Calculations on the aqueous etch step in which water, assisted by NH₃, cleaves the Si-Si bond of the Si cluster model SiH(SiH₃)(OH)-SiH₃ (associative attack at 1 molar etchant, with 3 more water molecules included explicitly) with DLPNO-CCSD(T)/CBS//B3LYP-D4 plus ωB97M-V/SMD solvation (remark: this method missed its lab check) yield an effective activation Gibbs energy at 25 °C (maximum rise above the lowest preceding minimum, reactants included) of 64.7 kJ/mol and a common logarithm of the transition-state theory (TST) rate per bond per second in 1 molar etchant at 25 °C of 1.5.